AM05 run on CaPd4Ga2Al intermetallic (#166), (10-10)-oriented surface, film 5.0 angstroms in thickness (remark: doubtful) finished: density of electronic states g(E) within roughly 0.2 eV on either side of the Fermi level = 0.405 states/eV per atom
r2SCAN run on SrPt2InSb (P21/m), (010) surface, 4.5 Å film finished: density of electronic states g(E) within roughly 0.2 eV on either side of the Fermi level = 0.443 states/eV per atom
PBEsol run on MgSc3Pd2 (P4/mmm), (110) surface, 7.1 Å film (remark: doubtful) finished: density of electronic states g(E) within roughly 0.2 eV on either side of the Fermi level = 0.965 states/eV per atom
r2SCAN run on Pt5PdZn4 (P4/mmm), (110) surface, 7.9 Å film finished: density of electronic states g(E) within roughly 0.2 eV on either side of the Fermi level = 0.477 states/eV per atom
optB88-vdW run on Nb4GaGe (niobium gallium germanide) (#124), (101)-oriented surface, film 8.0 angstroms in thickness finished: density of electronic states g(E) within roughly 0.2 eV on either side of the Fermi level = 0.880 states/eV per atom
HSE12s run on Ba2CaCu2ZnO6 (P4/mmm), (101) surface, 7.3 Å film finished: density of electronic states g(E) within roughly 0.2 eV on either side of the Fermi level = 0.240 states/eV per atom
r2SCAN run on SrMg2Ag, (001) film, about 13 Å thick, with Cd for the outermost Mg (remark: doubtful) finished: density of electronic states g(E) within roughly 0.2 eV on either side of the Fermi level = 0.510 states/eV per atom
PBEsol run on LiTl2TiCl6 (lithium thallium titanium chloride) (#164) finished: density of electronic states g(E) within roughly 0.2 eV on either side of the Fermi level = 0.603 states/eV per atom, DOS spin polarization near EF = 100 %, VRH shear modulus G = 4.53 GPa, Hill-averaged Young's modulus = 12.18 GPa, c11 = 32.55 GPa, c12 = 10.72 GPa
PBEsol run on Sr2Ga2Al intermetallic (#12) finished: density of electronic states g(E) within roughly 0.2 eV on either side of the Fermi level = 0.555 states/eV per atom
PBEsol run on Ti3Mo2 intermetallic (#166), (0001)-oriented surface, film 4.6 angstroms in thickness finished: density of electronic states g(E) within roughly 0.2 eV on either side of the Fermi level = 1.483 states/eV per atom
r2SCAN run on Co2Pd2Ni3 intermetallic (#44), (100)-oriented surface, film 6.4 angstroms in thickness finished: density of electronic states g(E) within roughly 0.2 eV on either side of the Fermi level = 0.946 states/eV per atom, DOS spin polarization near EF = -65.78 %, maximum atom-resolved spin moment = 2.273 μ_B
r2SCAN+rVV10 run on TiNi4Al5 intermetallic (#123), (110)-oriented surface, film 8.0 angstroms in thickness finished: density of electronic states g(E) within roughly 0.2 eV on either side of the Fermi level = 0.546 states/eV per atom